Computed values

DSH predicts that orthorhombic zinc silicon nitride (shear strain of +1.8% between the [001] and [100] directions) (remark: doubtful: differences from other cells or methods may come from unequal k-meshes, smearings or other settings) has a theoretical band-gap energy of 5.53 eV.

HISS gives AlB2-type zirconium boride (space group P6/mmm) (shear strain of +4.5% between the [0001] and [1-100] directions) a mean density of states in a window of roughly ±0.2 eV centred on EF of 0.081 states/eV per atom, an elastic strain energy of 18.57 meV per atom and a shear stress τ of 13.08 GPa.

PBEsol+D3(BJ) predicts that HSbS2 (space group C2/m) (remark: without LO-TO splitting) has an ω_max(Γ) of 2394 cm^-1.

vdW-DF2 predicts that Sr2Ag3In (space group Cm) has a mean density of states in a window of roughly ±0.2 eV centred on EF of 0.635 states/eV per atom.

BEEF-vdW predicts that NbWO4 (space group P2/m) has a mean density of states in a window of roughly ±0.2 eV centred on EF of 0.504 states/eV per atom.

PET-MAD-S 1.6 (machine-learned potential) gives In2Al3P5 (space group I-4m2) a bulk modulus B of 74 GPa.

optB86b-vdW predicts that Ag2InAlSe4 (space group I-4) (remark: doubtful: it includes the strain energy of another functional's geometry) has an E_form of -0.47 eV per atom.

HSE06 predicts that Pb2CdSn3S6 (space group C2/m) has a theoretical direct band gap of 1.003 eV and a mh* (harmonic average over directions) of 0.246 m_e.